Computed values

[mBEEF] NpP (Pm-3m): N(E) within ~0.2 eV of E_F = 1.988 states/eV per atom, mean carrier speed at the Fermi energy = 1.313 10⁵ m/s, spin polarization around the Fermi energy = 97.43 %, largest atomic spin magnetic moment = 3.953 μB; vs experiment: NpP (NaCl type, Fm-3m): ordered moment = 1.8 μB (for Np, smaller of two moments in 3+3- structure)
[BLYP] Fe₅Mn₃ (I4/mmm): N(E) within ~0.2 eV of E_F = 1.226 states/eV per atom, spin polarization around the Fermi energy = 45.98 %, largest atomic spin magnetic moment = 2.348 μB
[HSE06 hybrid DFT] URhGa5 (P4/mmm): N(E) within ~0.2 eV of E_F = 0.337 states/eV per atom
[optB86b-vdW] Nb₃Hf₃GeSi₂ (P6̄2m), using the Zr₃Hf₃GeSi₂ cell parameters: N(E) within ~0.2 eV of E_F = 0.533 states/eV per atom
[vdW-DF3-opt1] Ti₂CuAl₂ (I4mm), -2% (001) biaxial strain: N(E) within ~0.2 eV of E_F = 0.681 states/eV per atom
[r2SCAN meta-GGA] Hf₂TiW₃C₂ (P3m1), +1.5% (0001) biaxial strain: N(E) within ~0.2 eV of E_F = 0.872 states/eV per atom, strain energy = 7.586 meV per atom, average in-plane stress (tensile positive) = 5.535 GPa
[r2SCAN meta-GGA] CeRhIn (P6̄2m), +1.5% (0001) biaxial strain: N(E) within ~0.2 eV of E_F = 1.275 states/eV per atom, strain energy = 2.949 meV per atom, average in-plane stress (tensile positive) = 1.665 GPa
[BEEF-vdW] RuRhCo2Al4 (I4/mmm): N(E) within ~0.2 eV of E_F = 0.297 states/eV per atom, Hill shear modulus = 117.9 GPa, Hill-averaged Young's modulus = 291.6 GPa, elastic constant C11 = 344.4 GPa, elastic constant C12 = 93.59 GPa, elastic constant C13 = 113.7 GPa
[r2SCAN+SOC] Ca2Al3Ga5 (P2): N(E) within ~0.2 eV of E_F = 0.166 states/eV per atom, total energy with respect to the C222-ordered phase = 57.45 meV per atom
[r2SCAN+SOC] BaZnPbGa2 (Imm2): N(E) within ~0.2 eV of E_F = 0.297 states/eV per atom
[DFT (PBEsol)] VOCl, sheet, +4.8% biaxial strain in its plane: N(E) within ~0.2 eV of E_F = 0.774 states/eV per atom, spin polarization around the Fermi energy = 99.56 %, largest atomic spin magnetic moment = 1.815 μB, strain energy = 46.06 meV per atom, avg. in-plane σ_2D (tension > 0) = 7.007 N/m
[HSE12s+SOC] Sr₄Au₃Sb (I4/mmm): N(E) within ~0.2 eV of E_F = 0.433 states/eV per atom
[rev-vdW-DF2] anti-NiAs-type NbN, +1.5% uniaxial strain parallel to [112̄0]: N(E) within ~0.2 eV of E_F = 0.209 states/eV per atom, mean carrier speed at the Fermi energy = 4.444 10⁵ m/s
[DFT-LDA] Ni₃In (P6₃/mmc): N(E) within ~0.2 eV of E_F = 1.131 states/eV per atom, spin polarization around the Fermi energy = -38.81 %, largest atomic spin magnetic moment = 0.159 μB
[DFT-LDA] YHf₂Al₄ (I4/mmm), +0.8% (001) biaxial strain: N(E) within ~0.2 eV of E_F = 0.845 states/eV per atom
[SCAN+rVV10] L12 FePt₃, +1.6% (001) biaxial strain (remark: not the ground state): N(E) within ~0.2 eV of E_F = 0.806 states/eV per atom, mean carrier speed at the Fermi energy = 4.166 10⁵ m/s, spin polarization around the Fermi energy = -19.85 %, largest atomic spin magnetic moment = 3.521 μB, strain energy = 6.927 meV per atom, average in-plane stress (tensile positive) = 4.715 GPa; vs experiment: unstrained FePt3 (Pm-3m): ordered moment = 3.3 μB (for Fe)